Calculated properties

## a-InGaZnO4 (cooling rate 270 K/ps), In atom (bonded to 6 O; 3.48 Å from the defect) at an O vacancy (charge 0; the missing O was bonded to 2 In and 1 Ga; nearest metals Ga at 1.6 Å, In at 1.7 Å, In at 2.5 Å, In at 3.5 Å and In at 3.5 Å)
LAK on r2SCAN geometries results
remark: such values missed their lab check, which had only other elements; a learned potential made the glass
QCC C_Q for In-115: -205 MHz